Computed values

| crystal | symmetry | theory | result |
|---|---|---|---|
| SrRh2GaSi (strontium rhodium gallium silicide) | P4/nmm, #129 | r²SCAN | field gradient Vzz (Sr) 2.45 ×10²¹ V/m²; field gradient's asymmetry (Sr) 0.00; quadrupole coupling size (Sr) 18.1 MHz; highest NQR line (Sr) 3.01 MHz; field gradient Vzz (Ga) -1.66 ×10²¹ V/m²; field gradient's asymmetry (Ga) 0.00 |
| BaSn2Bi2 | R-3m | r2SCAN+rVV10 | field gradient Vzz (Ba) -0.34 ×10²¹ V/m²; field gradient's asymmetry (Ba) 0.00; quadrupole coupling size (Ba) 1.94 MHz; highest NQR line (Ba) 0.969 MHz; field gradient Vzz (Sn) -3.27 ×10²¹ V/m²; field gradient's asymmetry (Sn) 0.00 |
| VPd2Au6 | C2/m | r²SCAN | field gradient Vzz (V) 1.62 ×10²¹ V/m²; field gradient's asymmetry (V) 0.57; quadrupole coupling size (V) 2.04 MHz; highest NQR line (V) 0.423 MHz; field gradient Vzz (Pd) -2.80 ×10²¹ V/m²; field gradient's asymmetry (Pd) 0.19 |
| Au6Sn2Sb | C2/m | r²SCAN | field gradient Vzz (Sn) -12.1 ×10²¹ V/m²; field gradient's asymmetry (Sn) 0.39; field gradient Vzz (Sb) -8.23 ×10²¹ V/m²; field gradient's asymmetry (Sb) 0.63; quadrupole coupling size (Sb) 108 MHz; highest NQR line (Sb) 30.4 MHz |
| Ba-Sr-Pt-Ga compound BaSrPtGa | R3m, #160 | r2SCAN+rVV10 | field gradient Vzz (Ba) -6.71 ×10²¹ V/m²; field gradient's asymmetry (Ba) 0.00; quadrupole coupling size (Ba) 38.3 MHz; highest NQR line (Ba) 19.1 MHz; field gradient Vzz (Sr) -0.42 ×10²¹ V/m²; field gradient's asymmetry (Sr) 0.00 |
| ilmenite-type MnSnO3 | - | r2SCAN+U | field gradient Vzz (Mn) 2.34 ×10²¹ V/m²; field gradient's asymmetry (Mn) 0.00; quadrupole coupling size (Mn) 18.7 MHz; highest NQR line (Mn) 5.61 MHz; field gradient Vzz (Sn) 4.26 ×10²¹ V/m²; field gradient's asymmetry (Sn) 0.00 |
| RaCuCmSe3 | Cmcm, #63 | r2SCAN+rVV10 | field gradient Vzz (Ra) -4.61 ×10²¹ V/m²; field gradient's asymmetry (Ra) 0.22; field gradient Vzz (Cu) -1.21 ×10²¹ V/m²; field gradient's asymmetry (Cu) 0.33; quadrupole coupling size (Cu) 6.45 MHz; highest NQR line (Cu) 3.28 MHz |
| Pd-Zn-Al compound Pd5Zn2Al | I4/mmm, #139 | r²SCAN | field gradient Vzz (Zn) -1.12 ×10²¹ V/m²; field gradient's asymmetry (Zn) 0.00; quadrupole coupling size (Zn) 3.29 MHz; highest NQR line (Zn) 0.987 MHz; field gradient Vzz (Al) -0.34 ×10²¹ V/m²; field gradient's asymmetry (Al) 0.00 |
| RbPH2 | C2/c | r²SCAN | field gradient Vzz (Rb) 1.31 ×10²¹ V/m²; field gradient's asymmetry (Rb) 0.83; quadrupole coupling size (Rb) 4.23 MHz; highest NQR line (Rb) 2.35 MHz; field gradient Vzz (P) -12.8 ×10²¹ V/m²; field gradient's asymmetry (P) 0.78 |
| PuReB2 (plutonium rhenium boride) | Pnma, #62 | r²SCAN | field gradient Vzz (Re) 23.6 ×10²¹ V/m²; field gradient's asymmetry (Re) 0.11; quadrupole coupling size (Re) 1107 MHz; highest NQR line (Re) 331 MHz; field gradient Vzz (B) 0.40 ×10²¹ V/m²; field gradient's asymmetry (B) 0.70 |
| Hf-Fe-Zn compound Hf3Fe2Zn | P4/mmm, #123 | r²SCAN | field gradient Vzz (Zn) 0.44 ×10²¹ V/m²; field gradient's asymmetry (Zn) 0.00; quadrupole coupling size (Zn) 1.28 MHz; highest NQR line (Zn) 0.385 MHz |
| SrPd2AsP | I4mm, #107 | r²SCAN | field gradient Vzz (Sr) -0.93 ×10²¹ V/m²; field gradient's asymmetry (Sr) 0.00; quadrupole coupling size (Sr) 6.88 MHz; highest NQR line (Sr) 1.15 MHz; field gradient Vzz (As) 15.1 ×10²¹ V/m²; field gradient's asymmetry (As) 0.00 |
| Sr-In-Al compound Sr3In9Al2 | Immm, #71 | r²SCAN | field gradient Vzz (Al) 1.20 ×10²¹ V/m²; field gradient's asymmetry (Al) 0.53; quadrupole coupling size (Al) 4.25 MHz; highest NQR line (Al) 1.21 MHz |
| Ba3Fe2TiO9 (barium iron titanium oxide) | P-3m1, #164 | r2SCAN+U | field gradient Vzz (Fe) 0.06 ×10²¹ V/m²; field gradient's asymmetry (Fe) 0.00; field gradient Vzz (Ti) -0.10 ×10²¹ V/m²; field gradient's asymmetry (Ti) 0.00; quadrupole coupling size (Ti) 0.572 MHz; highest NQR line (Ti) 0.123 MHz |
| Mg-In-Bi compound MgIn4Bi | Cmcm, #63 | r²SCAN | field gradient Vzz (Mg) 0.78 ×10²¹ V/m²; field gradient's asymmetry (Mg) 0.22; quadrupole coupling size (Mg) 3.74 MHz; highest NQR line (Mg) 1.11 MHz; field gradient Vzz (Bi) 15.9 ×10²¹ V/m²; field gradient's asymmetry (Bi) 0.66 |
| Sc-Pt-In compound Sc8PtIn3 | P6_3mc, #186 | r²SCAN | field gradient Vzz (In) 5.24 ×10²¹ V/m²; field gradient's asymmetry (In) 0.76; quadrupole coupling size (In) 97.8 MHz; highest NQR line (In) 15.5 MHz |